DFT results

PBEsol run on BaMgCu (No. 129), under biaxial strain of +1% in the (001) plane (remark: doubtful) finished: E_strain = 0.477 meV atom⁻¹
HSE06 run on CoPt7 (No. 225) finished: mean density of states in a window of roughly ±0.2 eV centred on EF = 0.546 states/eV per atom, spin polarisation near the Fermi level = -35.32 %, maximum site-projected spin moment = 2.521 μ_B